First-principles data

We ran DFT-r2SCAN on a periodically ordered alloy containing 1 Sn_Al per 8 Al lattice sites in AlN (aluminium nitride) [P63mc] (wurtzite structure, neutral Al7SnN8 cell of symmetry P3m1, in tension along [0001], other stresses relaxed) (remark: run without spin, though a magnetic state lies lower at the highest stress) and found that its lateral strain ε_lat parallel to [2-1-10] at 11.9% axial extension is -1.6 % and its lateral strain ε_lat parallel to [2-1-10] at 12.5% axial extension is -1.6 %.